Simulation summary

r2SCAN meta-GGA gives Mg4Pt7Ge6 [Im-3m, no. 229] a colour CIELAB (L*) of 79, a colour CIELAB (a*) of 2, a colour CIELAB (b*) of 0.00 and a colour CIELAB (C*) of 2. r2SCAN meta-GGA predicts that VRh3 [Pm-3m] has a colour CIELAB (L*) of 91, a colour CIELAB (a*) of -3, a colour CIELAB (b*) of 2 and a colour CIELAB (C*) of 4.